Simulation summary

r2SCAN+rVV10 predicts that a neutral H vacancy in Sr2FeH6 (space group Fm-3m) (36-atom cell, from the pure elements) (remark: doubtful: it includes the strain energy of another functional's geometry) has a formation enthalpy of 1.64 eV.
DFT (LDA) predicts that neutral chlorine on the phosphorus site in rhombohedral Ba$_{2}$PCl (space group R$\bar{3}$m) (supercell size: 28 atoms, reference: pure elements) has a formation enthalpy of -1.93 eV.
DFT (PBE) gives a neutral carbon vacancy in trigonal HfZrCN (space group P3m1) (supercell size: 36 atoms, reference: pure elements) (remark: doubtful: it includes the strain energy of another functional's geometry) a formation enthalpy of 0.73 eV.
AM05 gives a neutral oxygen vacancy in tetragonal Bi$_{2}$O$_{2}$Se (space group I4/mmm) (supercell size: 25 atoms, reference: pure elements) (remark: doubtful: it includes the strain energy of another functional's geometry) a formation enthalpy of 3.24 eV.